DFT results

Task: estimate the r2SCAN+rVV10 result for an unsupported 5-cation-layer (111) slab cleaved from ferroelectric o-Hf0.5Zr0.5O2 (Pca21) (spontaneous polarization along c, Hf and Zr on alternating atomic planes, substitutional NH on O sites at 4 per 45 Å² of each surface) (remark: not checked against measurements; sensitive to the arrangement of H; the k-mesh can miss a band edge).
Answer: ionisation energy (polarization's positive face) 3.96 eV, electron affinity (polarization's negative face) 2.33 eV and calculated band gap (counting any surface states) 2.94 eV